According to WC, ScPb2TaO6 (Amm2) (uniaxial strain ∥ [001]: +1%, transverse dimensions constant) has a computed bandgap of 2.66 eV.
At the WC level, an isolated sheet of Bi3AsSe3Te3 shows a computed bandgap of 0.58 eV.
At the PBE0@PBE level, Ga5AlAs6 (P3m1) shows a computed bandgap of 1.99 eV.
At the r²SCAN level, ordered Hf0.5Ti0.5Si (Pmn21) (under uniaxial strain of +2% in the [100] direction) shows a computed bandgap of 0.00 eV.
According to GW (G0W0@PBE), TiO2 (Fd-3m) (uniaxial strain ∥ [001]: -2.4%, transverse dimensions constant) has a computed bandgap of 5.48 eV. Experiment gives unstrained TiO2 (phase not stated) a band gap of 3.05 eV (above 800 K).
According to PBE, Ba2YCu4O8 (Cmmm) has a computed bandgap of 0.00 eV.
According to PBEsol, BaSrTi2O6 (Amm2) (-4.5% uniaxial strain along [001]) has a computed bandgap of 1.61 eV. When Ba0.5Sr0.5TiO3 (alloy, Pm-3m) is measured, the optical gap is 3.2 eV (film, spin-coated at 8000 rpm on Si(100), annealed 850 C, reflectance Tauc plot).
According to PBE0@PBE, GaAlSb2 (R3m) has a computed bandgap of 1.13 eV.
At the optB88-vdW level, CdZnAl4O8 (F-43m) shows a computed bandgap of 3.19 eV.
According to LDA, ordered W0.75Mo0.25O3 (Cmmm) has a computed bandgap of 0.19 eV.
According to r²SCAN, ScYO3 (R3c) (cell parameters taken from ScBiO3) has a computed bandgap of 4.65 eV. Experimentally, ScYO3 (amorphous) has a band gap of 6.0 eV (film).
According to HSE06@PBE, WSe3 (P-421m) has a computed bandgap of 1.41 eV.
According to r²SCAN, wurtzite Si0.5Ge0.5 (P63mc) ((0001) biaxial strain, ε = +1.5%) has a computed bandgap of 0.48 eV. In experiments on Si0.5Ge0.5 (alloy, amorphous), the optical gap is 1.43 eV (film, hydrogenated a-Si,Ge:H, about 50 at.% Ge, magnetron sputtered, Tauc plot).
At the LDA level, ordered W0.75Mo0.25Si2 (C2/m) ((001) biaxial strain, ε = +3%) shows a computed bandgap of 0.00 eV.
At the vdW-DF level, BiFe2SbO6 (Cm) (remark: doubtful: so small a gap may close between the k-points) shows a computed bandgap of 0.05 eV.
According to r²SCAN, ordered Hf0.25Zr0.25Ti0.5N (F222) has a computed bandgap of 0.00 eV.
According to GW (G0W0@PBEsol), Li3Bi (P63/mmc) has a computed bandgap of 0.91 eV. In experiments on Li3Bi (Fm-3m), the band gap is 0.7 eV (thermal gap).
According to HSE06@PBE, ordered WSe0.5Te1.5 (P-3m1) has a computed bandgap of 0.81 eV.
At the r²SCAN+rVV10 level, Ca2ZrTiO6 (I4/m) shows a computed bandgap of 3.37 eV.
According to PBE0, cubic spinel CdIn2O4 has a computed bandgap of 3.07 eV.
According to PBE+D3(BJ), SbBN2 (R3) has a computed bandgap of 2.36 eV.
At the HSE06 level, ordered RbI0.5Br0.5 (P4/mmm) shows a computed bandgap of 4.28 eV.
At the PBE level, Ga5NSb4 (I-4) shows a computed bandgap of 0.00 eV.
At the HSE06 level, a sheet of Zr2WTiSe8 shows a computed bandgap of 0.00 eV.
At the r²SCAN level, Mo3VS8 (Pmm2) ((010) biaxial strain, ε = -0.5%) shows a computed bandgap of 0.00 eV.
At the HSE06@PBE level, high quartz (SiO2) (under uniaxial strain of +1.5% in the [1-100] direction) shows a computed bandgap of 7.50 eV. When unstrained SiO2 (amorphous, fused silica) is measured, the band gap is 9.0 eV (298 K).
At the LAK level, ScZrRu3Ni3 (P-4m2) shows a computed bandgap of 0.00 eV.
According to PBE0, c-BP ((111) biaxial strain, ε = -1.5%) has a computed bandgap of 2.58 eV. In experiments on unstrained BP (zinc blende, F-43m), the band gap is 2.0 eV.
At the HSE06@PBE level, AgAuF4 (I4/mcm) (on the lattice of NaAuF4) shows a computed bandgap of 3.00 eV.
According to PBEsol, ordered CdS0.5Te0.5 (P3m1) ((0001) biaxial strain, ε = +2%) (remark: doubtful: the gap is so narrow that the bands may be crossed or inverted) has a computed bandgap of 0.08 eV.
According to AM05, TiSiC2 (P3m1) has a computed bandgap of 0.69 eV.
According to PBEsol, Al2AgCu (P-6m2) has a computed bandgap of 0.00 eV.